DFT-LDA run on Mg₃Zn₃GeO₈ (C2/m, no. 12) finished: volume = 10 A^3/atom